Calculated properties

r2SCAN+rVV10 with HSE06 band edges gives HfSe3 on BiITe (remark: this method failed a lab check: barrier for holes) a valence band lineup (BiITe measured from HfSe3) of -0.016 eV.

r2SCAN+rVV10 with HSE06 band edges gives Bi2Te2S on Cu2WS4 (remark: this method failed a lab check: barrier for holes) a valence band lineup (Cu2WS4 measured from Bi2Te2S) of -0.732 eV.

r2SCAN+rVV10 with HSE06 band edges predicts that a Bi2Te2Se/MgPSe3 heterobilayer (remark: this method failed a lab check: barrier for holes) has a valence band lineup (MgPSe3 measured from Bi2Te2Se) of -1.020 eV.

r2SCAN+rVV10 with HSE06 band edges predicts that Mo0.5W0.5Se2 on BiITe (remark: this method failed a lab check: barrier for holes) has a valence band lineup (BiITe measured from Mo0.5W0.5Se2) of -0.269 eV.